Calculated properties

B$_2$P$_2$O$_7$F$_2$ [No. 2] by G0W0 from r2SCAN => computed least direct gap by G0W0 with spin-orbit coupling 11.39 eV, computed excess of the least direct gap over the band gap by G0W0 with spin-orbit coupling 0.00 eV
BiDy$_3$K$_4$Se$_8$(11$\bar{2}$0) surface [No. 166] by r2SCAN meta-GGA => surface energy 0.50 J/m²
WReSi2 [P-6m2], (11-21) surface by r2SCAN meta-GGA => surface energy 2.77 J/m²
UTe₇O₂₄ [No. 148], temperature: 300 by HSE06 hybrid DFT => lattice thermal conductivity in its best direction at 300 K by the Boltzmann equation in HSE06 35.79 W/(m K), mean lattice thermal conductivity with one isotope of each element at 300 K by the Boltzmann equation in HSE06 28.61 W/(m K), share of the heat-carrying phonons' scattering that is by four-phonon collisions at 300 K by the Boltzmann equation in HSE06 2.0 %, free path beyond which half of the heat is carried at 300 K by the Boltzmann equation in HSE06 67.7 nm, lattice thermal conductivity along a at 300 K by the Boltzmann equation in HSE06 24.34 W/(m K), lattice thermal conductivity along b at 300 K by the Boltzmann equation in HSE06 24.34 W/(m K)